Calculated properties

Compound	Symmetry	Theory	Result
Y3Mg2Pd2CuAl	Amm2	r2SCAN	states at the Fermi level per eV per atom of its element (Y 4d) 1.01; states at the Fermi level per eV per atom of its element (Pd 4d) 0.14; states at the Fermi level per eV per atom of its element (Cu 3d) 0.10; states at the Fermi level per eV per atom of its element (Al 3p) 0.76
orthorhombic Na2PuCdSb2	Pmc21	r2SCAN+rVV10	states at the Fermi level per eV per atom of its element (Pu 6d) 0.13; states at the Fermi level per eV per atom of its element (Pu 5f) 1.43; states at the Fermi level per eV per atom of its element (Cd 4d) 0.002; states at the Fermi level per eV per atom of its element (Sb 5s) 0.005; states at the Fermi level per eV per atom of its element (Sb 5p) 0.070